DFT results

crystal & symmetry & system & theory & result \\
\hline
Hf3Sn & Pm-3n & on the lattice of Nb3Sn & PET-OMat-S (machine-learned potential) & frequency of the lowest Γ-point optical mode (negative values denote imaginary frequencies) 94.59 cm⁻¹ \\
GaTi2N & R3m & - & PET-OMAD-S (machine-learned potential) & frequency of the lowest Γ-point optical mode (negative values denote imaginary frequencies) 114.6 cm⁻¹ \\
ordered Ge0.5Si0.5O2 & Cmmm & - & CAM-B3LYP & calculated direct gap E_g,dir 8.564 eV \\
SnGeSi & C2/m & -2.4% (100) biaxial strain & PBEsol & calculated bandgap energy 0.00 eV \\
InAl3Sb2As2 & Cm & - & SCAN+rVV10 & cell volume per atom 27.0 Å³/atom \\
Sn2AuPd2 & P-3m1 & - & r2SCAN & density ρ 10.88 g cm⁻³; mean nearest-neighbour distance 2.743 angstrom; a 4.550 angstrom; unit-cell parameter c 5.510 angstrom; average Au-site bond length (6 nearest neighbors) 2.809 angstrom \\
TlAgNa2Br6 & R3 & - & r2SCAN & electron effective mass m* 0.46 m0 \\
NaGaP2Se3S3 & P1 & - & LDA & reciprocal of the direction-averaged inverse hole effective mass 1.134 m0 \\
Sr2Ge & Fm-3m & - & r2SCAN & frequency of the lowest Γ-point optical mode (negative values denote imaginary frequencies) 120.6 cm⁻¹; lattice thermal conductivity (κ_xx + κ_yy + κ_zz)/3 at 300 K 3.734 W/m·K; directionally averaged lattice thermal conductivity at 300 K without isotope scattering 3.763 W/m·K \\
V5Cu & Cmmm & - & r²SCAN+D3(BJ)-ATM & calculated bandgap energy 0.00 eV \\
ZnCd4S2Se3 & R3m & -2% biaxial strain in the (0001) plane & HSE06 & frequency of the lowest Γ-point optical mode (negative values denote imaginary frequencies) 26.19 cm⁻¹ \\
Zn3SeTe2 & I-4m2 & - & PET-MAD-S 1.6+D3(BJ) (machine-learned potential) & G_H 26.64 GPa; isotropic Young's modulus in the Voigt–Reuss–Hill (VRH) scheme 68.43 GPa; elastic constant C11 93.83 GPa; elastic constant C12 23.05 GPa; elastic constant C13 41.84 GPa; elastic constant C33 75.22 GPa \\